{"compound": "rhombohedral Ba3W2O9", "space_group": "R-3c, no. 167", "system": "F replacing O (F_O), Wyckoff position 18e (0.85, 0, 0.25), at the chemical potential limit most favorable to the defect", "method": "r²SCAN with HSE06 band edges", "remark": "further charges may be stable", "formation energy at the VBM for charge state +1 [eV]": -2.72}
{"compound": "monoclinic Cu2(PO4)F (20-1) surface", "space_group": "C2/c, no. 15", "system": "O termination above F, from the bulk band edges", "method": "r2SCAN", "IP [eV]": 8.1}
{"compound": "Ti3Rh2Pt", "space_group": "Cmmm", "system": "(010) surface, ending in TiRh over TiRh and, on the other side, ending in TiPt over TiRh", "method": "r2SCAN", "surface energy γ̄ (mean of top and bottom surfaces) [J/m2]": 2.25, "mean surface stress (f_xx + f_yy)/2 (tension positive) [N/m]": 4.4}
{"compound": "monoclinic La2Al2Ge3 (10-1) surface", "space_group": "C2/m, no. 12", "system": "Ge termination above Al", "method": "r2SCAN", "direction-averaged surface stress (tensile positive) [N/m]": 0.8}
{"compound": "orthorhombic La4310", "space_group": "Cmce, no. 64", "method": "r2SCAN", "magnetic moment [μ_B/atom]": 0.2}
{"compound": "trigonal FeAl2F9 (0001) surface", "space_group": "P-3m1, no. 164", "system": "half a layer of F termination above Al", "method": "r²SCAN+U", "surface formation energy [J/m2]": 1.1}
{"compound": "trigonal Bi2In4S9", "space_group": "P-3c1, no. 165", "system": "N replacing S (N_S), at (0.03, 0.38, 0.92), Wyckoff 12g, synthesis conditions most conducive to this defect", "method": "r²SCAN with HSE06 band edges", "remark": "further charges may be stable", "formation energy with the Fermi level at midgap [eV]": 2.74}
{"compound": "monoclinic Ge(TeO3)2", "space_group": "P21/c, no. 14", "system": "Al replacing Ge (Al_Ge)", "method": "r²SCAN with HSE06 band edges", "emission FWHM at 300 K for electron capture in charge state 0 [eV]": 0.72}
{"compound": "rhombohedral Sr7Zr(BO3)6", "space_group": "R-3, no. 148", "system": "neutral O vacancy (V_O), 18f site at (0.05, 0.87, 0.16), O-rich conditions", "method": "r2SCAN", "formation energy before relaxation [eV]": 6.56, "total moment difference (final − initial) [μB]": 0.0}
{"compound": "rhombohedral BTO", "system": "O interstitial (O_i)", "method": "DD-RSH-CAM", "ZPL energy for electron capture by the +1 charge state [eV]": 3.67, "Franck–Condon relaxation energy on electron trapping by the +1 charge state [eV]": 1.33, "⟨ħω⟩ (e⁻ capture, initial q = +1) [meV]": 115, "lower-bound Huang-Rhys factor for capture of an electron by the defect with charge +1": 11.6, "classical CC-diagram barrier to nonradiative electron trapping by a defect of charge +1 [eV]": 1.03, "luminescence band maximum for radiative capture of an electron by the defect with charge +1 [eV]": 2.34}
{"compound": "tetragonal MgP2 (100) surface", "space_group": "P43212, no. 96", "system": "2 P termination above Mg", "method": "r2SCAN", "direction-averaged surface stress (tensile positive) [N/m]": 0.4}
{"compound": "cubic hafnium dodecaboride (HfB12)", "space_group": "Fm-3m, no. 225", "system": "(100) surface plane, HfB4 termination above 4 B", "method": "r2SCAN", "work function [eV]": 4.0}
{"compound": "trigonal Mg2ZnO3", "space_group": "P-3m1, no. 164", "system": "Al replacing Zn (Al_Zn)", "method": "HSE06", "(+1/0) donor level above the valence band [eV]": 4.94, "(+1/0) donor level below the conduction band [eV]": 0.03}
{"compound": "orthorhombic V3B4 (011) surface", "space_group": "Immm, no. 71", "system": "V termination above B and, on the other side, V termination above V and B", "method": "r2SCAN", "surface energy γ̄ (mean of top and bottom surfaces) [J/m2]": 4.27, "mean surface stress (f_xx + f_yy)/2 (tension positive) [N/m]": 1.9}
{"compound": "antifluorite lithium selenide (111) surface", "space_group": "Fm-3m, no. 225", "system": "Li termination above Se", "method": "r2SCAN", "direction-averaged surface stress (tensile positive) [N/m]": 0.4}
{"compound": "orthorhombic Ga2Al2As2O9", "space_group": "Pbam, no. 55", "system": "Se replacing As (Se_As), at the allowed chemical potentials that minimize its formation energy", "method": "r²SCAN with HSE06 band edges", "formation energy at the VBM for charge state +1 [eV]": -0.65, "formation energy at the VBM for charge state 0 [eV]": 2.45, "formation energy at the VBM for charge state -1 [eV]": 5.32, "formation energy at the VBM for charge state -2 [eV]": 9.34, "formation energy at the VBM for charge state -3 [eV]": 12.55}